First-principles data

Task: estimate the optB88-vdW//rev-vdW-DF2 result for the reaction N2* → 2 N* on Sc/Si-terminated ScSi(010) (axes c < a < b) (remark: not checked against measurements).
Answer: reaction energy relative to isolated adsorbed species, without coadsorbate interactions -1.19 eV

Task: estimate the r2SCAN+rVV10//rev-vdW-DF2 result for the conversion of surface-bound CO to surface C and surface O on iridium (211) already carrying 9.1 CO per square nanometre (supercell area of 1.09 nm²) (remark: not checked against measurements).
Answer: reaction energy relative to isolated adsorbed species, without coadsorbate interactions 1.61 eV

Task: estimate the ωB97M-V//r2SCAN+rVV10 result for the reaction O-H* + O-Sb(OEt)2* → (O)2Sb(OEt)* + EtOH (later ligand exchange; following O-H* + Sb(OEt)3 → O-Sb(OEt)2* + EtOH; the grafted Sb is bonded to one O of the surface) on amorphous SiO2 with 4.1×10¹⁴ OH/cm² (1.45 nm² supercell) (remark: not checked against measurements; one patch of a glass that a learned potential made).
Answer: energy of reaction to the separated products 0.77 eV, pre-desorption reaction energy (to adsorbed products) 0.66 eV and desorption energy of the gas-phase product 0.12 eV

Task: estimate the rev-vdW-DF2 result for the surface reaction SiH2I2* → SiH2I* + I* on nickel-terminated δ-Ni2Si(100) (axes b < a < c) precovered with 5.7 chlorine atoms/nm² (supercell area of 1.05 nm²) (remark: not checked against measurements; an adsorbed state may be short-lived; it may split as it lands).
Answer: reaction energy relative to isolated adsorbed species, without coadsorbate interactions -1.25 eV

Q: What does r2SCAN+rVV10 give for the etch step (*Si)(*SiH)2SiH + F2(g) → (*Si)(*SiH)2SiF + HF(g) (F2 replacing H) on Si(110), with one H on each top Si atom (1.25 nm² cell) (remark: not checked against measurements)?
A: The overall reaction energy (isolated reactants to isolated products) is -6.65 eV.

Task: estimate the rev-vdW-DF2//r2SCAN+rVV10 result for the etch step *Y + *OH + HF(g) + HF(g) → *Y-F + HF(g) + H2O(g) (HF turning OH into H2O, with a second HF as the proton's relay) on hydroxylated bixbyite Y2O3(111), with 3.1 bridging OH per nm² (1.94 nm² supercell) (remark: not checked against measurements; the product is barely a minimum).
Answer: energy of reaction from the isolated reactants to the adsorbed products, without desorption -2.27 eV and total desorption energy of both gaseous products 1.66 eV

Task: estimate the optB88-vdW//rev-vdW-DF2 result for the reaction HfI4* + Si* → HfI3* + SiI* on Si-terminated HfSi(210) (axes b < c < a) (remark: this method puts whole depositions too far uphill).
Answer: reaction energy relative to isolated adsorbed species, without coadsorbate interactions 0.38 eV

Q: What does PBE0-D3(BJ) on r2SCAN+rVV10 geometries give for the reaction Si-H + H2 → Si-H + H2 of one molecule with one Si-H bond in amorphous SiCN:H with a hydrogen content of 21 at.% (simulation cell Si46N32C26H28) (local environment of one 1.47 Å bond selected for an energetically low transition state: target Si linked to 1 H, 2 N and 1 C, outgoing H to 1 Si) (remark: the same calculation in r2SCAN+rVV10 missed its lab check on reaction energies; the glass is a bond-switching model; this glass's gap and easiest reactions may be those of defects; an exchange, so it measures only a rearrangement of the glass)?
A: The net reaction energy (zero at infinitely separated molecule and glass, byproduct evolved as free gas, exothermic negative) is 0.00 eV.

Task: estimate the rev-vdW-DF2//r2SCAN+rVV10 result for the ligand transfer F* + Ga(NMe2)3 → NMe2* + GaF(NMe2)2, which hands NMe2 to a top Al atom (originally bonded to 5 F) on α-AlF3(01-12) at its fivefold site (1.92 nm² cell) (remark: not checked against measurements; other bonds change too).
Answer: overall reaction energy, separated reactants to separated products 0.63 eV and desorption energy of the volatile product 2.57 eV

Q: What does HSE06-D3(BJ)//r2SCAN+rVV10 give for the reaction TiCl4 → TiCl3* + Cl* (dissociative adsorption) on bare β-Ga2O3(010) (1.37 nm² cell) (remark: not checked against measurements)?
A: The reaction energy at the most stable site found, from separated reactants to product is -4.80 eV.

Q: What does rev-vdW-DF2 give for the reaction Al(CH3CH(CH2)CH3)2(hfac)* → Al(CH3CH(CH2)CH3)2* + hfac* on Al/Cu-terminated η2-CuAl(001) (axes b < c < a) (hfac: hexafluoroacetylacetonate) (remark: this method puts whole depositions too far uphill)?
A: The reaction energy relative to isolated adsorbed species, without coadsorbate interactions is 0.71 eV.

Q: What does RPBE//rev-vdW-DF2 give for the splitting of SiH3N(CH3)2* into N(CH3)2* and SiH3* on the (010) face of NiSi terminated by nickel and silicon (b the shortest axis, c the longest) (remark: not checked against measurements; a pose with a barely broken bond is lower)?
A: The reaction energy relative to isolated adsorbed species, without coadsorbate interactions is -0.17 eV.